First-principles data

Nb-Mn-In compound Nb₂MnIn [#123]; PBEsol; density of states N(E) averaged over approximately E_F ± 0.4 eV 0.742 states/eV per atom
zirconium tin carbide Zr₅Sn₃C [#193], neutral Sn-on-Zr antisite (8-fold site), 36-atom simulation cell; r2SCAN (remark: doubtful: the average over energy may be far from the value at the Fermi level itself, and can even change the other way); density of states N(E) averaged over approximately E_F ± 0.4 eV 0.466 states/eV per atom
magnesium scandium nitride MgSc₃N [#1], neutral vacancy on the Sc sublattice (site 1 of 6), 30-atom simulation cell; r2SCAN; density of states N(E) averaged over approximately E_F ± 0.4 eV 0.885 states/eV per atom
O₂S₃SeTe₂Zn₈ [#25]; MS0; density of states N(E) averaged over approximately E_F ± 0.4 eV 0.096 states/eV per atom
calcium platinum boride CaPt₆B₂ [#162], neutral C interstitial, 27-atom simulation cell; HSE06; density of states N(E) averaged over approximately E_F ± 0.4 eV 0.198 states/eV per atom
Ti2Mo2SSe7 [P3m1], neutral Ti vacancy (site 1 of 2), 36-atom cell; r2SCAN+D3(BJ) (remark: doubtful: the cells may differ in a second way, such as a distortion that only some of them made, so their differences needn't come from the stated change); density of states N(E) averaged over approximately E_F ± 0.4 eV 0.312 states/eV per atom
A15 Mo₃Sn [#223]; HSE12; density of states N(E) averaged over approximately E_F ± 0.4 eV 0.420 states/eV per atom
Hf-Zr-Ru compound Hf₃ZrRu₄ [#47], neutral vacancy on the Hf sublattice (site 2 of 2), 32-atom simulation cell; PBEsol; density of states N(E) averaged over approximately E_F ± 0.4 eV 0.321 states/eV per atom
FeIr3 [Pm-3m], Pt substituting for Ir, 4.17% Pt; r2SCAN; density of states N(E) averaged over approximately E_F ± 0.4 eV 0.840 states/eV per atom; spin polarization near the Fermi level 21.92 %
La3Al2O7 [I4/mmm], Pb substituting for Al, 1 in 8; r2SCAN; density of states N(E) averaged over approximately E_F ± 0.4 eV 0.093 states/eV per atom
C₁₁NO₃Zr₁₅ [#8]; AM05; density of states N(E) averaged over approximately E_F ± 0.4 eV 0.306 states/eV per atom
diamond cubic tin, Be substitutional, site fraction 1/32; HSE06; density of states N(E) averaged over approximately E_F ± 0.4 eV 0.230 states/eV per atom
SrCaAg2 [P4/mmm]; PBEsol; density of states N(E) averaged over approximately E_F ± 0.4 eV 0.669 states/eV per atom
nickel (Ni) [#225], As substitutional, site fraction 1/27; r2SCAN; density of states N(E) averaged over approximately E_F ± 0.4 eV 1.156 states/eV per atom; spin polarization near the Fermi level -71.99 %; maximum local spin moment 0.747 μ_B
Ru-In-Pb compound Ru₂InPb₃ [#69]; GAM; density of states N(E) averaged over approximately E_F ± 0.4 eV 0.913 states/eV per atom
Zr-Pd-Sn compound Zr₆PdSn₂ [#157], neutral vacancy on the Sn sublattice, 27-atom simulation cell; r2SCAN-L; density of states N(E) averaged over approximately E_F ± 0.4 eV 1.066 states/eV per atom
Mo3Ir [Pm-3n], Hf substituting for Mo, 4.17% Hf; HSE06 (remark: doubtful); density of states N(E) averaged over approximately E_F ± 0.4 eV 0.813 states/eV per atom
CO₃Zr₈ [#12], neutral interstitial C, 36-atom simulation cell; MS-PBEl; density of states N(E) averaged over approximately E_F ± 0.4 eV 0.501 states/eV per atom
Ta5NbC3Se6 [Cm]; rVV10; density of states N(E) averaged over approximately E_F ± 0.4 eV 0.245 states/eV per atom; formation energy referenced to the R-3m phases of Nb₂CSe₂ and Ta₂CSe₂ -1.840 meV per atom
lanthanum nickel gallium silicide La₂Ni₄GaSi₃ [#115], neutral La-on-Ni antisite (site 3 of 3), 30-atom simulation cell; PBEsol; density of states N(E) averaged over approximately E_F ± 0.4 eV 0.627 states/eV per atom
C₂PSbTi₄ [#187], neutral Sb-on-P antisite, 32-atom simulation cell; HSE12s; density of states N(E) averaged over approximately E_F ± 0.4 eV 0.417 states/eV per atom
Zr5CoSb3 [P63/mcm], Ta substituting for Zr (17-fold site), 1 in 20; r2SCAN; density of states N(E) averaged over approximately E_F ± 0.4 eV 0.626 states/eV per atom
Mg-Y-Pd compound Mg₃YPd₄ [#123], Zr on the Y site, site fraction 1/4; PBEsol; density of states N(E) averaged over approximately E_F ± 0.4 eV 0.410 states/eV per atom
ReMo2WB8 [Pm]; TM; density of states N(E) averaged over approximately E_F ± 0.4 eV 0.259 states/eV per atom